Calculations on Se0.49Ge0.23Sb0.22In0.06 glass with r2SCAN+rVV10 (remark: a learned potential made the glass; this method failed its lab check; its conductivities tend to be low) yield a diffuson thermal conductivity (Allen-Feldman) at room temperature of 0.173 W/m-K and a heat diffusivity at room temperature of 0.124 mm²/s.
With r2SCAN+rVV10, we obtain for Ta0.59La0.41O2.09 glass (remark: a learned potential made the glass; this method failed its lab check; its conductivities tend to be low) a diffuson thermal conductivity (Allen-Feldman) at room temperature of 0.677 W/m-K and a heat diffusivity at room temperature of 0.307 mm²/s.
Calculations on Te0.6Ge0.32Se0.08 glass with r2SCAN+rVV10 (remark: a learned potential made the glass; this method failed its lab check; its conductivities tend to be low) yield a diffuson thermal conductivity (Allen-Feldman) at room temperature of 0.133 W/m-K and a heat diffusivity at room temperature of 0.110 mm²/s.
With r2SCAN+rVV10, we obtain for amorphous As37Ag5S58 (remark: a learned potential made the glass; this method failed its lab check; its conductivities tend to be low) a diffuson thermal conductivity (Allen-Feldman) at room temperature of 0.201 W/m-K and a heat diffusivity at room temperature of 0.133 mm²/s.
Calculations on amorphous Ta2O5-doped HfO2 (11.7 mol% Ta2O5) with r2SCAN+rVV10 (remark: a learned potential made the glass; this method failed its lab check; its conductivities tend to be low) yield a diffuson thermal conductivity (Allen-Feldman) at room temperature of 0.787 W/m-K and a heat diffusivity at room temperature of 0.321 mm²/s.
Calculations on Se0.4Sb0.39Te0.21 glass with r2SCAN+rVV10 (remark: a learned potential made the glass; this method failed its lab check; its conductivities tend to be low) yield a diffuson thermal conductivity (Allen-Feldman) at room temperature of 0.174 W/m-K and a heat diffusivity at room temperature of 0.139 mm²/s.
With r2SCAN+rVV10, we obtain for Ti0.3Nb0.27Zr0.24Si0.19O2.13 glass (remark: a learned potential made the glass; this method failed its lab check; its conductivities tend to be low) a diffuson thermal conductivity (Allen-Feldman) at room temperature of 0.904 W/m-K and a heat diffusivity at room temperature of 0.392 mm²/s.
With r2SCAN+rVV10, we obtain for Sn0.53Zn0.3In0.17Ox glass (remark: a learned potential made the glass; this method failed its lab check; its conductivities tend to be low) a diffuson thermal conductivity (Allen-Feldman) at room temperature of 0.799 W/m-K and a heat diffusivity at room temperature of 0.315 mm²/s.
Calculations on Si0.54K0.3Na0.16O1.31 glass with r2SCAN+rVV10 (remark: a learned potential made the glass; the cells have voids; this method failed its lab check; its conductivities tend to be low) yield a diffuson thermal conductivity (Allen-Feldman) at room temperature of 0.597 W/m-K and a heat diffusivity at room temperature of 0.327 mm²/s.
Calculations on amorphous Hf69Al18Ti13 oxide with r2SCAN+rVV10 (remark: a learned potential made the glass; this method failed its lab check; its conductivities tend to be low) yield a diffuson thermal conductivity (Allen-Feldman) at room temperature of 0.859 W/m-K and a heat diffusivity at room temperature of 0.333 mm²/s.
Calculations on Te-As-Ge glass (40 at.% As and 10 at.% Ge, balance Te) with r2SCAN+rVV10 (remark: a learned potential made the glass; this method failed its lab check; its conductivities tend to be low) yield a diffuson thermal conductivity (Allen-Feldman) at room temperature of 0.132 W/m-K and a heat diffusivity at room temperature of 0.105 mm²/s.
With r2SCAN+rVV10, we obtain for Ta0.59Bi0.41O2.09 glass (remark: a learned potential made the glass; this method failed its lab check; its conductivities tend to be low) a diffuson thermal conductivity (Allen-Feldman) at room temperature of 0.594 W/m-K and a heat diffusivity at room temperature of 0.274 mm²/s.